Simulation summary

LiAl(PO4)(OH) (P-1) / r²SCAN / d_NN(H–O) 0.97 Å / d_NN(P–O) 1.53 Å / d_NN(Al–O) 1.85 Å / d_NN(Li–O) 1.97 Å
tetragonal Hg₄SSeTe₂ (I4̄2m) / r²SCAN+rVV10 / d_NN(Hg–S) 2.58 Å / d_NN(Hg–Se) 2.70 Å / d_NN(Hg–Te) 2.80 Å
monoclinic BBaLaS₄ (P2₁/m) / r²SCAN / d_NN(B–S) 1.93 Å / d_NN(La–S) 2.85 Å / d_NN(Ba–S) 3.19 Å
Sr2CoO3Cl (P21/m) / r²SCAN+U / d_NN(Co–O) 1.85 Å / d_NN(Sr–O) 2.47 Å / d_NN(Sr–Cl) 3.00 Å
monoclinic Cd₂Mg₂SeTe₃ (C2) / r²SCAN+rVV10 / d_NN(Mg–Se) 2.57 Å / d_NN(Cd–Se) 2.68 Å / d_NN(Mg–Te) 2.77 Å
Ti(IO3)4 (P-1) / r²SCAN+rVV10 / d_NN(I–O) 1.78 Å / d_NN(Ti–O) 1.92 Å
monoclinic B₃O₆Sb (C2) / r²SCAN / d_NN(B–O) 1.34 Å / d_NN(Sb–O) 1.97 Å
triclinic AuIn₃O₆ (P1̄) / r²SCAN / d_NN(Au–O) 2.00 Å / d_NN(In–O) 2.14 Å